Computed values

antipolar orthorhombic Hf0.5Zr0.5O2 (Pbca) with 3.12% N substitution on the anion sublattice and 1.56% compensating vacancies on the O sublattice (film constrained in plane to the (111) net of the polar phase, biaxially strained by -2%, own lowest-energy orientation, alloy modeled by one Hf16Zr16O61N2 SQS) was studied in r²SCAN+rVV10, where its average Bader charge per Hf atom equals 2.71 e, its average Bader charge per Zr atom equals 2.67 e, its average Bader charge per O atom equals -1.35 e and its average Bader charge per N atom equals -1.71 e.
Within ωB97M-V/SMD//B3LYP-D4, the cleavage of the Zr–O bond by aqueous OH⁻ in the Zr(OH)3-OZr(OH)3 cluster model of ZrO2 (microsolvated by 3 additional H2O, c(etchant) = 1 mol/L, bond hydrolysis) (remark: this method missed its lab check; includes the metal's uptake of water; the metal may hold too few waters; forms with a further bridge, which can be much lower, were left out) is found to have a relative electronic energy of the Zr–O cleavage transition state (separated reactants as zero) of -155.7 kJ mol⁻¹.
An In atom (bonded to 5 O; 3.69 Å from the defect) at an O vacancy (charge 0; the missing O was bonded to 3 In and 1 Ga; nearest metals Ga at 1.7 Å, In at 1.9 Å, In at 2.4 Å, In at 2.9 Å and In at 3.5 Å) in a-In–Ga–Zn–O with cation ratio In:Ga:Zn = 10:1:1 was studied in DFT-r2SCAN (remark: such values missed their lab check, which had only other elements; a learned potential made the glass), where its ¹¹⁵In NQCC (C_Q) equals 162 MHz and its electric-field-gradient (EFG) asymmetry η equals 0.50.
Within HISS, V_O + S near the interface of a-Al2O3 on a-InGaZn4O7 (within non-crystalline Al2O3, 0.2 Å from interface no. 1) (remark: one site in one model; a nearby site is lower; a lower state of another sort isn't counted; a lower structure may be missing; the passivant doesn't stay bonded at the defect; includes a wider rearrangement of the stack; not checked against measurements) is found to have a passivation energy E_pass (orthorhombic S8 reference, negative = exothermic) at midgap Fermi level of amorphous InGaZn4O7 of -0.62 eV and a reaction energy of defect + H2S → passivated defect + H2 (negative if exothermic), Fermi level at mid-gap of amorphous InGaZn4O7 of -0.13 eV.
Within G0W0@ωB97X-D3(BJ)//ωB97X-D3(BJ), gaseous SnMe3(acac) (name: (acetylacetonato)trimethyltin) (remark: not checked against measurements) is found to have a binding energy of occupied level 20, counted from the highest, with levels of like energy grouped of 21.6 eV, a binding energy of occupied level 21, counted from the highest, with levels of like energy grouped of 22.2 eV, a binding energy of occupied level 22, counted from the highest, with levels of like energy grouped of 22.6 eV, a binding energy of occupied level 23, counted from the highest, with levels of like energy grouped of 23.9 eV, a binding energy of occupied level 24, counted from the highest, with levels of like energy grouped of 24.6 eV and a binding energy of occupied level 25, counted from the highest, with levels of like energy grouped of 31.3 eV.
The reaction O-H* + Ta(NMe2)5 → O-Ta(NMe2)4* + HNMe2 (first ligand exchange) on hydroxylated monoclinic ZrO2(-111), with 4.5 bridging OH per nm² (calculated in a cell of 1.33 square nanometers) was studied in r²SCAN+rVV10, where its vacuum-aligned highest occupied eigenvalue of the slab in the final state without any gas-phase product equals -4.46 eV, its vacuum-referenced LUMO level of the slab after the step and desorption of any gaseous product equals -1.79 eV and its μ_after − μ_before for the surface in this step (per cell, outward component, without any gaseous product) equals 0.25 e Å.
The ligand transfer F* + GaCl3 → Cl* + GaFCl2, which hands Cl to a top Zn atom (originally bonded to 5 F) on ZnF2(110) facet (simulation cell with a 1.65 nm² cross-section parallel to the surface) was studied in rev-vdW-DF2//r²SCAN+rVV10 (remark: r2SCAN+rVV10 missed its lab check on barriers; no saddle was found), where its energy barrier from the adsorbed state equals 1.68 eV.
the solution-phase oxidation by HO2⁻ of the Ge–Si linkage in GeH2(SiH3)–SiH3 (a cluster mimicking SiGe, with water as solvent) (1 further explicit water, etchant at 1 mol/L, multistep oxidation) was studied in ωB97M-V/SMD//B3LYP-D4 (remark: this method missed its lab check; with so few waters the barrier may be far off; ωB97M-V's barriers for Ge and SiGe are far above those from measured etch rates), where its implicit-solvent correction to the activation free energy at 25 °C equals 4.0 kJ mol⁻¹, its zero-point component ΔE_ZPE of the Gibbs activation energy at 25 °C equals -3.8 kJ mol⁻¹ and its ΔH‡_thermal (25 °C, excl. ZPE) equals -2.0 kJ mol⁻¹.
Within r²SCAN on HSE06 geometries, a Hg-on-Al substitution in wurtzite aluminum nitride (P6_3mc) (charge 0, spin 1/2, about C3v symmetry, nucleus: Al with 4 N at 1.89 to 1.92 Å, 7.17 Å from the atom with the most spin) (remark: the isotropic part lacks core polarization) is found to have a ²⁷Al Fermi contact coupling A_iso of 5.40 MHz and a ²⁷Al dipolar hyperfine coupling b (A∥ = a_iso + 2b) of 1.09 MHz.
A Ga atom (with a share of the trapped electrons; neighbours O at 1.86, 1.90 and 1.94 Å; nearest metal Ga at 2.48 Å; 3.92 Å from the defect) at interstitial H (charge -1; as a hydroxyl; nearest metals Ga at 2.4 Å, Ga at 2.5 Å, Ga at 2.5 Å, Ga at 2.7 Å and Ga at 2.9 Å) in amorphous Ga-Zn-O with Ga:Zn = 5:1 was studied in r²SCAN ΔSCF (remark: not checked against measurements; a learned potential made the glass; metals trap two of the electrons; includes a lasting rearrangement of the glass; without the cell's charged background, about 0.2 eV higher per unit of positive charge), where its Ga 2p BE shift vs. mean Ga BE of the defect-free film equals -0.17 eV.
Fe on Ga's site in GaAl3P4 (P-43m) (an ordered alloy) was studied in DFT-r2SCAN, where its iron Bader net charge at a total defect charge of 0 equals 0.96 e and its iron Bader net charge at a total defect charge of -1 equals 0.82 e.
The recoil ejection of AlF from the surface of rearranged amorphous Al2O3 with F (one trajectory at a recoil energy of 21.05 eV, collective outward-normal kick to AlF including bridging ligands, 4 Al-O, 1 Al-F and 1 F-Al surface bonds, Al 2.99 Å below the highest atom, 1.11 nm² cell, 0 K) was studied in r²SCAN molecular dynamics (remark: a learned potential made the glass), where its potential energy gain after 5.82 fs equals 1.81 eV, its potential energy gain after 12.01 fs equals 4.57 eV, its potential energy gain after 17.57 fs equals 6.50 eV, its potential energy gain after 24.92 fs equals 8.61 eV, its potential energy gain after 33.44 fs equals 10.26 eV and its potential energy gain after 44.22 fs equals 11.99 eV.
Within DFT-HSE06, a Si dangling bond (backed by two O and one Si) near the interface of SiO2 on Si(110) (1.4 Å into the amorphous SiO2 from interface 1, total charge 0, reaction: Si-F + H2O → Si-OH + HF) (remark: one path at one site in one model; a route with other bond changes is lower; the products have a lower arrangement; not checked against measurements) is found to have a reverse activation energy of 0.75 eV.
Within all-electron r²SCAN ΔSCF on r²SCAN+rVV10 geometries, an F atom (bonded to P; F-P 1.58 Å; one of 2 alike) of gaseous phosphorus pentafluoride (PF5) (free gas-phase molecule) is found to have an EB(F 1s) − EB(F 1s, F bonded to H in HF gas) of -0.19 eV.
A vacancy of Mg in MgO (Fm-3m) (net spin 3 μB at charge +1 and 2 μB at charge 0) was studied in DFT-HSE06 (remark: such values missed their lab check), where its effective phonon energy ħΩ in charge state +1, along the +1/0 configuration coordinate equals 49 meV, its structural relaxation energy of the q = 0 state from the atomic positions of the q = +1 state equals 0.97 eV, its Huang–Rhys factor in charge state 0, starting from the geometry of charge state +1 equals 14, its effective phonon energy ħΩ in charge state 0, along the +1/0 configuration coordinate equals 59 meV and its PL FWHM (0 K, electron capture, initial charge +1) equals 0.55 eV.
Within DFT-r2SCAN, a Ga atom (bonded to 4 O; 3.26 Å from the defect) at an O vacancy (charge 0; the missing O was bonded to 1 In and 2 Ga; nearest metals Ga at 1.6 Å, Ga at 1.6 Å, In at 2.9 Å, Ga at 3.1 Å and Zn at 3.1 Å) in amorphous In-Ga-Zn oxide (In:Ga:Zn = 1:2:1) (remark: not checked against measurements; a learned potential made the glass; with the core hole its sign may differ) is found to have an initial-state Ga 1s binding energy relative to the average for gallium in the defect-free film of 0.62 eV and a Ga 1s BE shift (initial state only, same atom, defective minus pristine) of 0.01 eV.